Relaxed structures from a DFT study of (CH3)3CNH2 adsorbed on Ir(111) precovered with 1.9 hfac per nm²

They can include metastable forms and reference structures, such as a clean host or a free molecule. Learned potentials proposed many of the starting structures, and made any amorphous part.

A slab (C19F18H14Ir150NO6), relaxed in rev-vdW-DF2 with the first 100 atoms held:
208
Lattice="13.643 0 0 -6.8215 11.8152 0 0 0 30" pbc="T T F"
Ir 1.364 0.788 6
Ir 4.093 0.788 6
Ir 6.821 0.788 6
Ir 9.55 0.788 6
Ir 12.279 0.788 6
Ir 0 3.151 6
Ir 2.729 3.151 6
Ir 5.457 3.151 6
Ir 8.186 3.151 6
Ir 10.914 3.151 6
Ir -1.364 5.514 6
Ir 1.364 5.514 6
Ir 4.093 5.514 6
Ir 6.822 5.514 6
Ir 9.55 5.514 6
Ir -2.729 7.877 6
Ir 0 7.877 6
Ir 2.729 7.877 6
Ir 5.457 7.877 6
Ir 8.186 7.877 6
Ir -4.093 10.24 6
Ir -1.364 10.24 6
Ir 1.364 10.24 6
Ir 4.093 10.24 6
Ir 6.822 10.24 6
Ir 0 0 8.228
Ir 2.729 0 8.228
Ir 5.457 0 8.228
Ir 8.186 0 8.228
Ir 10.914 0 8.228
Ir -1.364 2.363 8.228
Ir 1.364 2.363 8.228
Ir 4.093 2.363 8.228
Ir 6.822 2.363 8.228
Ir 9.55 2.363 8.228
Ir -2.729 4.726 8.228
Ir 0 4.726 8.228
Ir 2.729 4.726 8.228
Ir 5.457 4.726 8.228
Ir 8.186 4.726 8.228
Ir -4.093 7.089 8.228
Ir -1.364 7.089 8.228
Ir 1.364 7.089 8.228
Ir 4.093 7.089 8.228
Ir 6.821 7.089 8.228
Ir -5.457 9.452 8.228
Ir -2.729 9.452 8.228
Ir 0 9.452 8.228
Ir 2.729 9.452 8.228
Ir 5.457 9.452 8.228
Ir 0 1.575 10.456
Ir 2.729 1.575 10.456
Ir 5.457 1.575 10.456
Ir 8.186 1.575 10.456
Ir 10.914 1.575 10.456
Ir -1.364 3.938 10.456
Ir 1.364 3.938 10.456
Ir 4.093 3.938 10.456
Ir 6.822 3.938 10.456
Ir 9.55 3.938 10.456
Ir -2.729 6.301 10.456
Ir 0 6.301 10.456
Ir 2.729 6.301 10.456
Ir 5.457 6.301 10.456
Ir 8.186 6.301 10.456
Ir -4.093 8.665 10.456
Ir -1.364 8.665 10.456
Ir 1.364 8.665 10.456
Ir 4.093 8.665 10.456
Ir 6.821 8.665 10.456
Ir -5.457 11.027 10.456
Ir -2.729 11.027 10.456
Ir 0 11.027 10.456
Ir 2.729 11.027 10.456
Ir 5.457 11.027 10.456
Ir 1.364 0.788 12.684
Ir 4.093 0.788 12.684
Ir 6.821 0.788 12.684
Ir 9.55 0.788 12.684
Ir 12.279 0.788 12.684
Ir 0 3.151 12.684
Ir 2.729 3.151 12.684
Ir 5.457 3.151 12.684
Ir 8.186 3.151 12.684
Ir 10.914 3.151 12.684
Ir -1.364 5.514 12.684
Ir 1.364 5.514 12.684
Ir 4.093 5.514 12.684
Ir 6.822 5.514 12.684
Ir 9.55 5.514 12.684
Ir -2.729 7.877 12.684
Ir 0 7.877 12.684
Ir 2.729 7.877 12.684
Ir 5.457 7.877 12.684
Ir 8.186 7.877 12.684
Ir -4.093 10.24 12.684
Ir -1.364 10.24 12.684
Ir 1.364 10.24 12.684
Ir 4.093 10.24 12.684
Ir 6.822 10.24 12.684
Ir 2.729 0.003 14.889
Ir 5.461 0.009 14.879
Ir 8.19 0.017 14.894
Ir 10.93 0.006 14.919
Ir 1.366 2.39 14.904
Ir 4.087 2.373 14.905
Ir 9.54 2.372 14.895
Ir 12.26 2.352 14.912
Ir 0.003 4.724 14.928
Ir 2.725 4.721 14.902
Ir 8.18 4.716 14.911
Ir 10.905 4.729 14.927
Ir -4.073 7.085 14.91
Ir -1.372 7.091 14.922
Ir 1.35 7.096 14.924
Ir 4.093 7.085 14.88
Ir 6.825 7.083 14.891
Ir 0.001 9.447 14.889
Ir -5.447 9.452 14.889
Ir -2.712 9.477 14.938
Ir 2.721 9.45 14.902
Ir 5.462 9.466 14.902
Ir 6.816 11.808 14.905
Ir 6.811 2.372 14.951
Ir 5.438 4.705 14.953
Ir 2.759 6.327 17.045
Ir 0.024 11.029 17.044
Ir 2.729 11.001 17.035
Ir 2.68 1.534 17.108
Ir 5.498 1.525 17.086
Ir 10.941 1.55 17.109
Ir 0.012 1.569 17.052
Ir -1.364 3.907 17.054
Ir 1.346 3.925 17.124
Ir 6.799 3.943 17.123
Ir -0.028 6.288 17.138
Ir 5.459 6.326 17.072
Ir 8.184 6.335 17.056
Ir 6.837 8.644 17.078
Ir -4.094 8.673 17.073
Ir 1.38 8.669 17.115
Ir 4.109 8.65 17.06
Ir -5.449 10.998 17.059
Ir -2.703 11.03 17.111
Ir 8.227 1.551 17.177
Ir 9.535 3.945 17.155
Ir -2.747 6.306 17.154
Ir -1.339 8.669 17.191
Ir 5.479 10.992 17.209
Ir 4.064 3.954 17.313
O 4.627 0.721 18.852
C 3.488 1.55 19.04
O 10.392 1.385 19.062
C 9.097 1.876 19.106
O 1.727 4.018 19.137
C -0.433 8.331 19.103
O 0.847 8.841 19.056
C 3.949 2.971 19.246
C 9.227 3.432 19.23
O 6.939 4.171 19.202
C -0.278 6.777 19.216
C 3.055 4.097 19.308
O -2.558 6.003 19.264
H 6.665 8.638 19.414
H 4.158 8.71 19.354
N 5.51 11.193 19.359
H 11.55 0.04 19.527
H 6.37 11.73 19.538
H 4.896 3.073 19.791
H 10.123 3.651 19.818
C 8.062 4.101 19.761
C -1.402 6.059 19.759
H 0.642 6.561 19.765
F 2.79 6.388 19.985
F -4.261 11.439 20.131
F 1.542 11.662 20.149
C 2.683 0.972 20.216
H 3.247 9.973 20.237
C 8.397 1.189 20.292
F 1.426 1.478 20.307
C 3.429 5.223 20.284
F 4.747 5.494 20.328
C -1.154 8.982 20.301
C 4.138 9.331 20.279
F -1.087 10.323 20.261
F -2.462 8.629 20.376
C 6.646 9.213 20.366
H 7.59 9.771 20.446
C 5.427 10.122 20.433
F 7.125 1.619 20.47
F -1.537 3.964 20.886
F 8.277 6.158 20.91
C 8.115 4.826 21.126
C -1.241 5.275 21.087
H 4.025 8.628 21.117
H 6.606 8.47 21.176
F 3.304 1.241 21.393
F 9.067 1.445 21.453
F 3.039 4.871 21.532
F -0.573 8.578 21.468
F 0.006 5.341 21.578
F 6.971 4.649 21.811
C 5.414 10.891 21.767
H 4.541 11.558 21.83
F 9.133 4.396 21.888
H 6.328 11.494 21.884
F -2.088 5.762 22.014
H 5.365 10.182 22.604

A slab (C19F18H14Ir150NO6), relaxed in rev-vdW-DF2 with the first 100 atoms held:
208
Lattice="13.643 0 0 -6.8215 11.8152 0 0 0 30" pbc="T T F"
Ir 1.364 0.788 6
Ir 4.093 0.788 6
Ir 6.821 0.788 6
Ir 9.55 0.788 6
Ir 12.279 0.788 6
Ir 0 3.151 6
Ir 2.729 3.151 6
Ir 5.457 3.151 6
Ir 8.186 3.151 6
Ir 10.914 3.151 6
Ir -1.364 5.514 6
Ir 1.364 5.514 6
Ir 4.093 5.514 6
Ir 6.822 5.514 6
Ir 9.55 5.514 6
Ir -2.729 7.877 6
Ir 0 7.877 6
Ir 2.729 7.877 6
Ir 5.457 7.877 6
Ir 8.186 7.877 6
Ir -4.093 10.24 6
Ir -1.364 10.24 6
Ir 1.364 10.24 6
Ir 4.093 10.24 6
Ir 6.822 10.24 6
Ir 0 0 8.228
Ir 2.729 0 8.228
Ir 5.457 0 8.228
Ir 8.186 0 8.228
Ir 10.914 0 8.228
Ir -1.364 2.363 8.228
Ir 1.364 2.363 8.228
Ir 4.093 2.363 8.228
Ir 6.822 2.363 8.228
Ir 9.55 2.363 8.228
Ir -2.729 4.726 8.228
Ir 0 4.726 8.228
Ir 2.729 4.726 8.228
Ir 5.457 4.726 8.228
Ir 8.186 4.726 8.228
Ir -4.093 7.089 8.228
Ir -1.364 7.089 8.228
Ir 1.364 7.089 8.228
Ir 4.093 7.089 8.228
Ir 6.821 7.089 8.228
Ir -5.457 9.452 8.228
Ir -2.729 9.452 8.228
Ir 0 9.452 8.228
Ir 2.729 9.452 8.228
Ir 5.457 9.452 8.228
Ir 0 1.575 10.456
Ir 2.729 1.575 10.456
Ir 5.457 1.575 10.456
Ir 8.186 1.575 10.456
Ir 10.914 1.575 10.456
Ir -1.364 3.938 10.456
Ir 1.364 3.938 10.456
Ir 4.093 3.938 10.456
Ir 6.822 3.938 10.456
Ir 9.55 3.938 10.456
Ir -2.729 6.301 10.456
Ir 0 6.301 10.456
Ir 2.729 6.301 10.456
Ir 5.457 6.301 10.456
Ir 8.186 6.301 10.456
Ir -4.093 8.665 10.456
Ir -1.364 8.665 10.456
Ir 1.364 8.665 10.456
Ir 4.093 8.665 10.456
Ir 6.821 8.665 10.456
Ir -5.457 11.027 10.456
Ir -2.729 11.027 10.456
Ir 0 11.027 10.456
Ir 2.729 11.027 10.456
Ir 5.457 11.027 10.456
Ir 1.364 0.788 12.684
Ir 4.093 0.788 12.684
Ir 6.821 0.788 12.684
Ir 9.55 0.788 12.684
Ir 12.279 0.788 12.684
Ir 0 3.151 12.684
Ir 2.729 3.151 12.684
Ir 5.457 3.151 12.684
Ir 8.186 3.151 12.684
Ir 10.914 3.151 12.684
Ir -1.364 5.514 12.684
Ir 1.364 5.514 12.684
Ir 4.093 5.514 12.684
Ir 6.822 5.514 12.684
Ir 9.55 5.514 12.684
Ir -2.729 7.877 12.684
Ir 0 7.877 12.684
Ir 2.729 7.877 12.684
Ir 5.457 7.877 12.684
Ir 8.186 7.877 12.684
Ir -4.093 10.24 12.684
Ir -1.364 10.24 12.684
Ir 1.364 10.24 12.684
Ir 4.093 10.24 12.684
Ir 6.822 10.24 12.684
Ir 2.731 0.002 14.893
Ir 8.18 0.015 14.925
Ir -1.364 2.378 14.891
Ir 1.368 2.382 14.892
Ir 4.098 2.366 14.881
Ir 6.836 2.363 14.925
Ir 9.543 2.364 14.905
Ir 0 4.734 14.901
Ir 2.72 4.739 14.919
Ir 5.467 4.718 14.896
Ir 8.193 4.717 14.901
Ir 10.917 4.713 14.936
Ir -1.362 7.089 14.935
Ir 1.358 7.08 14.907
Ir 4.084 7.082 14.912
Ir 6.843 7.083 14.901
Ir 9.545 7.08 14.927
Ir -0.019 9.444 14.905
Ir -5.445 9.461 14.922
Ir -2.725 9.454 14.929
Ir 2.722 9.452 14.874
Ir 5.462 9.467 14.899
Ir -1.375 11.812 14.903
Ir 4.108 11.805 14.915
Ir 6.821 11.811 14.922
Ir -0.01 1.569 17.034
Ir 10.921 1.554 17.047
Ir 5.445 6.318 17.044
Ir 8.161 1.547 17.139
Ir 2.749 1.612 17.051
Ir 5.434 1.584 17.078
Ir -1.377 3.9 17.113
Ir 4.095 3.927 17.069
Ir -2.739 6.28 17.054
Ir 2.752 6.304 17.127
Ir 8.158 6.33 17.112
Ir -4.07 8.654 17.148
Ir 1.369 8.696 17.053
Ir 4.078 8.673 17.054
Ir 6.798 8.663 17.053
Ir -5.447 11.047 17.08
Ir -0.012 11.019 17.072
Ir 2.717 11.008 17.069
Ir 1.348 3.907 17.197
Ir 9.544 3.915 17.163
Ir 6.797 3.965 17.189
Ir 0.02 6.306 17.16
Ir -1.349 8.669 17.154
Ir 5.436 11.012 17.239
Ir -2.748 11.054 17.209
O -0.845 3.74 19.055
C 0.445 4.218 19.113
C 7.516 4.599 19.109
O 7.723 5.962 19.052
C -3.674 10.705 19.11
O -4.968 11.196 19.052
O 8.461 1.561 19.234
C 8.929 3.932 19.233
C 0.352 5.782 19.232
O 2.65 6.523 19.211
C -3.812 9.153 19.232
O -1.53 8.378 19.259
H 5.686 8.433 19.419
N 5.742 11.199 19.381
H 6.769 11.279 19.479
H 12.191 0.321 19.587
H 3.422 9.562 19.622
C 8.949 2.589 19.768
H 9.572 4.605 19.816
H -0.537 6.016 19.827
C 1.53 6.432 19.772
C -2.683 8.43 19.761
H -4.728 8.929 19.789
F 1.115 2.155 20.131
F 3.83 0.902 20.227
F 5.396 5.006 20.157
C 1.129 3.5 20.293
C 6.561 4.335 20.291
C -2.974 11.374 20.309
F 6.27 3.02 20.438
C 5.936 8.919 20.38
F -1.686 10.98 20.444
H 3.272 11.159 20.401
F 2.415 3.886 20.463
H 7.03 8.992 20.468
C 3.757 10.174 20.476
C 5.274 10.286 20.506
F 10.977 1.978 20.803
F -2.556 6.306 20.834
F 1.05 8.421 20.946
C 9.684 2.321 21.099
C 1.459 7.141 21.144
C -2.833 7.618 21.072
H 5.577 8.253 21.178
H 3.403 9.691 21.396
F 0.474 3.761 21.455
F 7.127 4.75 21.458
F -3.615 11.031 21.468
F -4.075 7.683 21.582
F 2.664 7.172 21.742
F 9.133 1.304 21.779
C 5.752 10.959 21.805
H 6.845 11.092 21.799
F 9.727 3.398 21.896
H 12.101 0.125 21.951
F 0.587 6.55 21.977
F -1.966 8.065 21.997
H 5.491 10.324 22.663

A slab (C19F18H14Ir150NO6), relaxed in rev-vdW-DF2 with the first 100 atoms held:
208
Lattice="13.643 0 0 -6.8215 11.8152 0 0 0 30" pbc="T T F"
Ir 1.364 0.788 6
Ir 4.093 0.788 6
Ir 6.821 0.788 6
Ir 9.55 0.788 6
Ir 12.279 0.788 6
Ir 0 3.151 6
Ir 2.729 3.151 6
Ir 5.457 3.151 6
Ir 8.186 3.151 6
Ir 10.914 3.151 6
Ir -1.364 5.514 6
Ir 1.364 5.514 6
Ir 4.093 5.514 6
Ir 6.822 5.514 6
Ir 9.55 5.514 6
Ir -2.729 7.877 6
Ir 0 7.877 6
Ir 2.729 7.877 6
Ir 5.457 7.877 6
Ir 8.186 7.877 6
Ir -4.093 10.24 6
Ir -1.364 10.24 6
Ir 1.364 10.24 6
Ir 4.093 10.24 6
Ir 6.822 10.24 6
Ir 0 0 8.228
Ir 2.729 0 8.228
Ir 5.457 0 8.228
Ir 8.186 0 8.228
Ir 10.914 0 8.228
Ir -1.364 2.363 8.228
Ir 1.364 2.363 8.228
Ir 4.093 2.363 8.228
Ir 6.822 2.363 8.228
Ir 9.55 2.363 8.228
Ir -2.729 4.726 8.228
Ir 0 4.726 8.228
Ir 2.729 4.726 8.228
Ir 5.457 4.726 8.228
Ir 8.186 4.726 8.228
Ir -4.093 7.089 8.228
Ir -1.364 7.089 8.228
Ir 1.364 7.089 8.228
Ir 4.093 7.089 8.228
Ir 6.821 7.089 8.228
Ir -5.457 9.452 8.228
Ir -2.729 9.452 8.228
Ir 0 9.452 8.228
Ir 2.729 9.452 8.228
Ir 5.457 9.452 8.228
Ir 0 1.575 10.456
Ir 2.729 1.575 10.456
Ir 5.457 1.575 10.456
Ir 8.186 1.575 10.456
Ir 10.914 1.575 10.456
Ir -1.364 3.938 10.456
Ir 1.364 3.938 10.456
Ir 4.093 3.938 10.456
Ir 6.822 3.938 10.456
Ir 9.55 3.938 10.456
Ir -2.729 6.301 10.456
Ir 0 6.301 10.456
Ir 2.729 6.301 10.456
Ir 5.457 6.301 10.456
Ir 8.186 6.301 10.456
Ir -4.093 8.665 10.456
Ir -1.364 8.665 10.456
Ir 1.364 8.665 10.456
Ir 4.093 8.665 10.456
Ir 6.821 8.665 10.456
Ir -5.457 11.027 10.456
Ir -2.729 11.027 10.456
Ir 0 11.027 10.456
Ir 2.729 11.027 10.456
Ir 5.457 11.027 10.456
Ir 1.364 0.788 12.684
Ir 4.093 0.788 12.684
Ir 6.821 0.788 12.684
Ir 9.55 0.788 12.684
Ir 12.279 0.788 12.684
Ir 0 3.151 12.684
Ir 2.729 3.151 12.684
Ir 5.457 3.151 12.684
Ir 8.186 3.151 12.684
Ir 10.914 3.151 12.684
Ir -1.364 5.514 12.684
Ir 1.364 5.514 12.684
Ir 4.093 5.514 12.684
Ir 6.822 5.514 12.684
Ir 9.55 5.514 12.684
Ir -2.729 7.877 12.684
Ir 0 7.877 12.684
Ir 2.729 7.877 12.684
Ir 5.457 7.877 12.684
Ir 8.186 7.877 12.684
Ir -4.093 10.24 12.684
Ir -1.364 10.24 12.684
Ir 1.364 10.24 12.684
Ir 4.093 10.24 12.684
Ir 6.822 10.24 12.684
Ir 2.731 0.001 14.897
Ir 5.447 0.011 14.937
Ir 8.18 0.018 14.923
Ir -1.366 2.377 14.9
Ir 1.368 2.38 14.888
Ir 4.111 2.354 14.903
Ir 6.831 2.357 14.909
Ir 9.541 2.364 14.907
Ir -2.723 4.718 14.931
Ir 0.003 4.738 14.895
Ir 2.72 4.739 14.913
Ir 5.466 4.719 14.895
Ir 8.195 4.712 14.912
Ir -4.085 7.089 14.896
Ir -1.351 7.098 14.933
Ir 1.362 7.086 14.907
Ir 4.084 7.081 14.917
Ir 6.827 7.088 14.877
Ir -5.445 9.462 14.918
Ir -2.724 9.458 14.934
Ir -0.019 9.458 14.91
Ir 2.725 9.456 14.887
Ir 5.463 9.467 14.905
Ir 4.106 11.805 14.906
Ir 6.818 11.811 14.922
Ir 10.914 1.543 17.047
Ir -0.011 1.571 17.036
Ir 2.719 1.607 17.05
Ir 4.066 3.948 17.05
Ir -2.741 6.302 17.047
Ir 5.415 1.585 17.123
Ir -1.374 3.906 17.099
Ir 9.545 3.963 17.117
Ir 2.758 6.311 17.126
Ir 5.482 6.306 17.06
Ir 8.164 6.306 17.072
Ir 6.811 8.63 17.056
Ir 1.368 8.7 17.057
Ir 4.092 8.67 17.063
Ir -5.457 11.037 17.077
Ir 0.006 11.031 17.077
Ir 2.715 11.017 17.078
Ir 8.209 1.567 17.195
Ir 1.339 3.915 17.192
Ir 6.79 3.942 17.17
Ir 0.023 6.315 17.157
Ir -4.094 8.623 17.156
Ir -1.35 8.678 17.16
Ir -2.773 11.03 17.216
Ir 5.435 11.007 17.227
O 5.555 2.191 19.049
O -0.86 3.761 19.04
C 6.623 3.05 19.099
C 0.433 4.231 19.107
C -3.711 10.667 19.118
O -5.009 11.155 19.052
O 9.691 3.797 19.189
C 0.35 5.792 19.231
O 2.654 6.516 19.21
C -3.848 9.121 19.235
C 7.92 2.165 19.256
O -1.553 8.381 19.269
N 5.723 11.201 19.368
H 12.305 0.372 19.547
H 4.968 8.455 19.503
H 6.751 11.147 19.48
H 3.145 10.143 19.613
C 9.063 2.884 19.781
H -0.54 6.032 19.824
C 1.529 6.444 19.766
C -2.715 8.394 19.753
H -4.762 8.894 19.795
H 7.655 1.3 19.879
F 1.048 2.16 20.14
F 5.187 4.662 20.152
H 6.574 8.787 20.213
C 1.102 3.506 20.29
C 6.374 4.033 20.264
C -3.038 11.317 20.346
F 3.602 0.826 20.378
F 7.337 4.987 20.354
C 5.489 8.922 20.358
F -1.71 11.058 20.41
F 2.397 3.858 20.452
C 5.117 10.392 20.504
C 3.607 10.579 20.516
H 3.336 11.642 20.567
F -2.568 6.235 20.747
F 1.024 8.457 20.886
C -2.876 7.525 21.027
F 10.92 2.192 21.085
C 1.454 7.189 21.119
C 9.63 2.613 21.195
H 5.194 8.37 21.262
H 3.173 10.075 21.39
F 6.37 3.367 21.451
F 0.458 3.796 21.452
F -4.133 7.548 21.511
F -3.59 10.805 21.494
F 2.661 7.26 21.709
H 6.843 10.832 21.777
C 5.75 10.964 21.785
H 12.35 0.22 21.898
F 8.941 1.66 21.852
F 9.624 3.732 21.935
F 0.596 6.608 21.973
F -2.042 7.96 21.991
H 5.348 10.438 22.662
